DFT results

pyridine adsorbed on amorphous Ta2O5 with 4.7 OH per nm², molecularly adsorbed at 0.79 per nm² by r2SCAN+rVV10 (remark: distant slab atoms move, so it may depend on the cell's size; one small patch, and a learned potential made the glass; the surface is metastable, as it has a lower form) → Bader net charge on the adsorbed molecule or its fragments 0.12 e, vacuum energy level shift on adsorption -0.05 eV
RhCp(CO)2 adsorbed on Rh(211) precovered with 7.9 NH per nm², periodic surface cell of 1.78 square nanometres by rev-vdW-DF2 (remark: an adsorbate's ring lies on the surface, and has nearly left its metal) → net adsorbate charge (Bader partitioning of the electron density) -0.71 e, work function shift upon adsorption 0.39 eV, upper end of the adsorbate's harmonic vibrational spectrum 3142 cm^-1
Ru(CH2CHCHCH2)(CO)3(ads) on H-precovered Ru(0001) with an H areal density of 10.1 × 10^14 cm⁻², periodic surface cell of 1.59 square nanometres by rev-vdW-DF2 (remark: a ligand is bound by another atom than usual; the search may have missed a lower arrangement of the layer) → net adsorbate charge (Bader partitioning of the electron density) -0.92 e, work function shift upon adsorption -0.29 eV, upper end of the adsorbate's harmonic vibrational spectrum 3113 cm^-1
Ru(CH3NC(CH3)NCH2)(Me-amd)(CO)2 adsorbed on Al/Ru-terminated RuAl(110), Me-amd: N,N'-dimethylacetamidinate by rev-vdW-DF2 → net adsorbate charge (Bader partitioning of the electron density) -2.51 e, Δφ on adsorption at 1.77 nm² per adsorbate -1.12 eV, upper end of the adsorbate's harmonic vibrational spectrum 3076 cm^-1
SiH2Cl2 adsorbed on Si-terminated Mo3Si(110) precovered with 14.8 F per nm², periodic surface cell of 1.35 square nanometres by rev-vdW-DF2 (remark: the surface itself rearranges; the layer rearranges into a lower form than its reference; it may split as it lands; may include a further rebuilding of the surface) → net adsorbate charge (Bader partitioning of the electron density) 0.03 e, work function shift upon adsorption -0.17 eV, upper end of the adsorbate's harmonic vibrational spectrum 2227 cm^-1
cyclo[CCH2CH2CHCHCH2CH2CH]* on Ir(100) by rev-vdW-DF2 (remark: some starts fell apart, so it may be short-lived) → net adsorbate charge (Bader partitioning of the electron density) -0.27 e, Δφ on adsorption at 1.19 nm² per adsorbate -1.26 eV, upper end of the adsorbate's harmonic vibrational spectrum 2993 cm^-1
Sn(NMe2)4 adsorbed on Ge(100)-(2×1), with one H on each dimer atom, coverage 0.78 per nm², intact by r2SCAN+rVV10 (remark: at best metastable, as a reacted form is lower in r2SCAN+rVV10) → Bader net charge on the adsorbed molecule or its fragments 0.00 e, vacuum energy level shift on adsorption -0.22 eV
XeF2 adsorbate on a clean bixbyite Y2O3(111) slab, molecularly adsorbed at 0.52 per nm² by r2SCAN+rVV10 (remark: at best metastable, as a reacted form is lower in r2SCAN+rVV10) → Bader net charge on the adsorbed molecule or its fragments -0.07 e, vacuum energy level shift on adsorption 0.07 eV
SiH2Cl2 adsorbed on β-Si3N4(0001) bearing 6.0 Si–H bonds and 6.0 NH groups per nm², molecularly adsorbed at 0.67 per nm² by r2SCAN+rVV10 → Bader net charge on the adsorbed molecule or its fragments -0.02 e, vacuum energy level shift on adsorption 0.24 eV
atomic Ta adsorbed on Al-terminated Al3Ta(110) precovered with 17.9 Ta per nm², periodic surface cell of 1.4 square nanometres by rev-vdW-DF2 → net adsorbate charge (Bader partitioning of the electron density) -0.27 e, work function shift upon adsorption 0.05 eV, upper end of the adsorbate's harmonic vibrational spectrum 136 cm^-1
CH3C(O)CHC(CH2)O adsorbed on Al/Cu-terminated η2-CuAl(001) (axes b < c < a) by rev-vdW-DF2 → net adsorbate charge (Bader partitioning of the electron density) -1.73 e, Δφ on adsorption at 1.23 nm² per adsorbate -0.27 eV, upper end of the adsorbate's harmonic vibrational spectrum 3098 cm^-1
atomic C adsorbed on Mo(321) precovered with 9.0 CO per nm², 1.11 nm² cell by rev-vdW-DF2 (remark: the surface itself rearranges; the layer has a lower arrangement that the search missed; the search may have missed a lower arrangement of the layer) → net adsorbate charge (Bader partitioning of the electron density) -1.35 e, work function shift upon adsorption -0.18 eV, upper end of the adsorbate's harmonic vibrational spectrum 734 cm^-1
SiH2(NEt2)2 adsorbed on bare Cu2O(111), coverage 0.81 per nm², intact by r2SCAN+rVV10 (remark: at best metastable, as a reacted form is lower in r2SCAN+rVV10) → Bader net charge on the adsorbed molecule or its fragments 0.24 e, vacuum energy level shift on adsorption -0.76 eV
atomic Si adsorbed on Si-terminated MnP-type RhSi(011) (axes b < a < c) precovered with 12.6 Si per nm², 1.58 nm² cell by rev-vdW-DF2 (remark: the surface itself rearranges; the search may have missed a lower arrangement of the layer) → net adsorbate charge (Bader partitioning of the electron density) 0.02 e, work function shift upon adsorption 0.05 eV, upper end of the adsorbate's harmonic vibrational spectrum 294 cm^-1
dmap adsorbed on Al/Ni-terminated NiAl(110) precovered with 5.3 Al(CH3) per nm², 0.94 nm² cell, dmap: 1-dimethylamino-2-propoxide by rev-vdW-DF2 (remark: an adsorbed state may be short-lived) → net adsorbate charge (Bader partitioning of the electron density) -0.89 e, work function shift upon adsorption -0.42 eV, upper end of the adsorbate's harmonic vibrational spectrum 3037 cm^-1
TaCl5 adsorbed on Si-terminated TaSi2(10-12) precovered with 17.7 Ta per nm², periodic surface cell of 1.53 square nanometres by rev-vdW-DF2 (remark: the surface itself rearranges; an adsorbed state may be short-lived; it may split as it lands; the layer has a lower arrangement that the search missed) → net adsorbate charge (Bader partitioning of the electron density) -1.75 e, work function shift upon adsorption 0.55 eV, upper end of the adsorbate's harmonic vibrational spectrum 303 cm^-1
hexafluoroacetylacetone (enol) adsorbed on fluorinated rutile TiO2(110), with 5.2 terminal F and 5.2 bridging F per nm², molecularly adsorbed at 0.87 per nm² by r2SCAN+rVV10 (remark: the surface is metastable, as it has a lower form) → Bader net charge on the adsorbed molecule or its fragments 0.01 e, vacuum energy level shift on adsorption -0.08 eV
Al(C2H5)3I at Al-terminated ZrAl3(110) (D0₂₃ phase) by rev-vdW-DF2 → net adsorbate charge (Bader partitioning of the electron density) -0.82 e, Δφ on adsorption at 1.47 nm² per adsorbate 0.11 eV, upper end of the adsorbate's harmonic vibrational spectrum 2991 cm^-1
N2O on the fluorinated (111) surface of bixbyite In2O3 carrying 3.4 bridging F atoms per nm², molecularly adsorbed at 0.56 per nm² by r2SCAN+rVV10 → Bader net charge on the adsorbed molecule or its fragments 0.01 e, vacuum energy level shift on adsorption -0.15 eV
cyclo[CCCH2CHCHCHCHCH2] adsorbate on the Al/Cu-terminated (101) surface of the θ phase of CuAl2 by rev-vdW-DF2 → net adsorbate charge (Bader partitioning of the electron density) -2.52 e, Δφ on adsorption at 1.41 nm² per adsorbate -0.27 eV, upper end of the adsorbate's harmonic vibrational spectrum 3008 cm^-1
MoBr4 adsorbed on the silicon-terminated (112) face of tetragonal MoSi2 already covered with 7.3 hydrogen atoms per square nanometer, periodic surface cell of 1.24 square nanometres by rev-vdW-DF2 (remark: the surface itself rearranges; the layer rearranges into a higher form than its reference, and a lower one may exist) → net adsorbate charge (Bader partitioning of the electron density) -1.03 e, work function shift upon adsorption 0.21 eV, upper end of the adsorbate's harmonic vibrational spectrum 250 cm^-1
atomic Si adsorbed on Si-terminated tetragonal WSi2(112) precovered with 16.9 Si per nm², 1.24 nm² cell by rev-vdW-DF2 (remark: the surface itself rearranges; the layer rearranges into a lower form than its reference; the layer has a lower arrangement that the search missed) → net adsorbate charge (Bader partitioning of the electron density) 0.18 e, work function shift upon adsorption 0.09 eV, upper end of the adsorbate's harmonic vibrational spectrum 284 cm^-1
CH4 adsorbed on H-terminated diamond(111) (one H per surface C), molecularly adsorbed at 1.14 per nm² by r2SCAN+rVV10 → Bader net charge on the adsorbed molecule or its fragments -0.01 e, vacuum energy level shift on adsorption -0.03 eV
atomic Al adsorbed on Al-terminated Al3Ti(110) precovered with 17.1 Al per nm², 1.4 nm² cell by rev-vdW-DF2 (remark: the surface itself rearranges; the layer rearranges into a higher form than its reference, and a lower one may exist) → net adsorbate charge (Bader partitioning of the electron density) 0.08 e, work function shift upon adsorption -0.07 eV, upper end of the adsorbate's harmonic vibrational spectrum 224 cm^-1